At the r²SCAN+rVV10 level, tricarbonyl(cycloheptatriene)molybdenum adsorbed on a full inhibitor layer of bis(dimethylamino)dimethylsilane (bound by SiMe2(NMe2)2 → SiC6H17N2* + ½ H2; 2.0 per nm²), less one molecule per cell, on pristine Mo(110) (in-plane cell area 1.54 nm²) (remark: the adsorbed molecule has taken so much charge that it has all but reacted) shows a shortest adsorbate–surface C–Mo distance (C of the adsorbate, Mo of the surface) of 2.16 Å, a z-position of the precursor Mo relative to the top heavy atom of the undisturbed layer of -2.3 Å and a net QTAIM (Bader) charge of the adsorbed species of -3.57 e.